First-principles data

In3AlPAs3 in R3m, +3% uniaxial strain along [1-100], other dimensions held; HSE06; calculated bandgap: 0.80 eV
SnGe2C in R3m, at 6 GPa; PBEsol; calculated bandgap: 0.00 eV
silver aluminum selenide in P3m1; HSE06; calculated bandgap: 1.85 eV; vs experiment: AgAlSe2 (chalcopyrite, I-42d): band gap = 2.55 eV
Ag2BeGeTe3Se in P1, +3% biaxial strain in the (001) plane, other dimensions held; mTASK; calculated bandgap: 1.17 eV
damiaoite (In2Pt), +2.4% biaxial strain in the (111) plane, other dimensions held; r2SCAN; calculated bandgap: 0.00 eV
Sn2AgP3 in Cc; HSE06; calculated bandgap: 0.36 eV
ZnCdSeTe in Pmm2; PBEsol; calculated bandgap: 0.50 eV
HfSnSe2Te2 in C2/m; optB86b-vdW; calculated bandgap: 0.00 eV
NiMg3O4 in Pm-3m, +1.5% uniaxial strain along [110]; DD-RSH-CAM; calculated bandgap: 6.24 eV
CuYTe2O8 in P-1; HSE06; calculated bandgap: 0.00 eV
CdAlZn4Ti6 in C2/m; PBEsol; calculated bandgap: 0.00 eV
Fe9Ge in C2/m, at 20 GPa; HISS; calculated bandgap: 0.00 eV
Ti2Ag in I4/mmm, -0.5% uniaxial strain along [001]; HSE12s; calculated bandgap: 0.00 eV
Al2Ru3W in P4/mmm; HSE06; calculated bandgap: 0.00 eV
Ag2CdPbS2Se2 in Fmm2, +1.2% shear strain between [100] and [010]; HSE12+SOC (remark: doubtful); calculated bandgap: 0.53 eV
AlAg in P213; r2SCAN; calculated bandgap: 0.00 eV